Within r2SCAN+rVV10, the NiAl(110)-supported W_3 cluster (bare support) (lowest flat-lying form) is found to have a shortest W-W bond length in the cluster of 2.37 Å, a distance to the nearest surface Ni atom of 2.50 Å, a net Bader charge of the cluster of -0.48 e, a sum of the Hirshfeld spin moments of the cluster atoms of 0.0 Bohr magnetons and an adhesion energy relative to the free cluster frozen in its supported geometry (positive = bound) of 9.31 eV. Within r2SCAN+rVV10, W_6 cluster on the clean m-ZrO2(-111) surface (lowest flat-lying form) is found to have a shortest W-W bond length in the cluster of 2.25 Å, a distance to the nearest surface O atom of 2.00 Å, a net Bader charge of the cluster of 1.23 e, a sum of the Hirshfeld spin moments of the cluster atoms of 0.0 Bohr magnetons and an adhesion energy relative to the free cluster frozen in its supported geometry (positive = bound) of 10.60 eV.